DFT results

CuPtBa$_{2}$ [R3m, #160] by optPBE-vdW -> near-Fermi-level density of states (DOS, window half-width ≈ 0.2 eV) 0.889 states/eV per atom, mean carrier speed at the Fermi energy 3.210 10⁵ m/s
GeSi$_{8}$C [R3m, #160], P = 16 GPa by SG4 -> near-Fermi-level density of states (DOS, window half-width ≈ 0.2 eV) 0.141 states/eV per atom